Calculated properties

r2SCAN gives Pb substituting for Bi in La2BiO2 (I4/mmm) (1 in 5) a ΔE_sub of 0.70 eV.